Simulation summary

At the HSE06 level, interstitial O next to interstitial O in α-Al2O3 in R-3c (charge +1, spin 1/2, about C1 symmetry, nucleus: Al with 6 O at 1.77 to 2.16 Å, 2.85 Å from the atom with the most spin) (remark: the isotropic part lacks core polarization) shows a ²⁷Al principal hyperfine constant Aii (smallest in magnitude) of -3.81 MHz, an intermediate-magnitude principal component of A(²⁷Al) of -6.44 MHz and a largest-magnitude principal value of the ²⁷Al hyperfine tensor of -6.93 MHz.
According to HSE06, O on N's site in wurtzite AlN in P63mc (charge 0, spin 1/2, about Cs symmetry, nucleus: Al with 3 N at 1.88 to 1.94 Å and 1 O at 2.03 Å, with the most spin, mean of 2 alike) (remark: this charge is never the stable one; the isotropic part lacks core polarization) has a ²⁷Al principal hyperfine constant Aii (smallest in magnitude) of 183 MHz, an intermediate-magnitude principal component of A(²⁷Al) of 184 MHz and a largest-magnitude principal value of the ²⁷Al hyperfine tensor of 234 MHz.